First-principles data

Within r²SCAN+rVV10, a free-standing (101) film of 10 cation layers cut from polar orthorhombic (Pca21) Hf0.5Zr0.5O2 (polar axis c, Hf and Zr in alternate planes, bare) (remark: not checked against measurements; the k-mesh can miss a band edge) is found to have an electron affinity (EA) based on the bulk conduction band edge, on the face with positive polarisation charge of 0.75 eV and a χ (bulk CBM, P⁻ surface) of 3.51 eV.
Within one-shot HSE06 on r²SCAN+rVV10 orbitals and geometries, a free-standing (0001) film of 10 cation layers cut from layered hexagonal (P63/mmc) ZnO (indices based on a 3.4 × 3.4 × 4.4 Å unit cell, bare surfaces) (remark: not checked against measurements; the k-mesh can miss a band edge) is found to have an E$_{vac}$ − E$_{CBM}$(bulk) averaged over both faces of 3.96 eV.
Within r²SCAN+rVV10, a substrate-free HfO$_{2}$ film 2 cation layers thick, cut parallel to the (010) plane of the non-polar Pbcn crystal (indices based on a 4.9 × 5.7 × 5.2 Å unit cell, bare surfaces) (remark: not checked against measurements; the k-mesh can miss a band edge) is found to have an E$_{vac}$ − E$_{CBM}$(bulk) averaged over both faces of 2.49 eV.
Within one-shot HSE06 on r²SCAN+rVV10 orbitals and geometries, an m-ZrO$_{2}$ (111) slab in vacuum (P21/c, 5 cation layers) (peroxo groups on both surfaces from 4 additional O per 49 Å² on each) (remark: not checked against measurements; the k-mesh can miss a band edge) is found to have an E$_{vac}$ − E$_{CBM}$(bulk) averaged over both faces of 3.82 eV.